Computed values

Within GGA-PBEsol, W3Ta2CN4 (I4/mmm) (at the lattice parameters of Ta2Nb3CN4) is found to have a mean distance to the closest neighbouring atom of 2.157 Å and an average W-site bond length (6 nearest neighbors) of 2.191 Å.
Within r2SCAN meta-GGA, WTiO5 (Pmn21) (+4.5% shear deformation between [010] and [001]) is found to have a mean distance to the closest neighbouring atom of 1.809 Å, a d_min(W–first shell) of 1.762 Å and a longest W bond length in the first coordination shell of 2.113 Å.
Within GGA-PBE, PtNiTe2 (P-3m1) (at the lattice parameters of PdPtTe2) is found to have a mean distance to the closest neighbouring atom of 2.815 Å and an average Ni-site bond length (8 nearest neighbors) of 2.815 Å.
Cs6OBr4 (R-3c) (-2.25% biaxial strain in (10-10), no Poisson relaxation) was studied in GGA-PBEsol, where its mean distance to the closest neighbouring atom equals 3.094 Å, its d_min(Cs–first shell) equals 2.826 Å and its longest Cs bond length in the first coordination shell equals 2.844 Å.
Within r2SCAN meta-GGA, ordered Hf0.25Ti0.75O2 (C2/m) (+3.6% shear deformation between [001] and [010]) is found to have a mean distance to the closest neighbouring atom of 1.960 Å, a d_min(Hf–first shell) of 2.047 Å and a longest Hf bond length in the first coordination shell of 2.070 Å.
Within GGA-PBEsol, SrPt3O6 (Cmmm) (on the lattice of CaPt3O6) is found to have a mean distance to the closest neighbouring atom of 2.010 Å and an average Sr-site bond length (8 nearest neighbors) of 2.447 Å.
hexagonal InN (+1.2% shear deformation between [0001] and [1-100]) was studied in GGA-PBEsol, where its mean distance to the closest neighbouring atom equals 2.156 Å, its d_min(In–first shell) equals 2.156 Å and its longest In bond length in the first coordination shell equals 2.166 Å.
CoPtFeMn (P4mm) (+2.4% biaxial strain in (100), no Poisson relaxation) was studied in GGA-PBEsol (remark: doubtful), where its mean distance to the closest neighbouring atom equals 2.519 Å, its d_min(Co–first shell) equals 2.431 Å and its longest Co bond length in the first coordination shell equals 2.815 Å.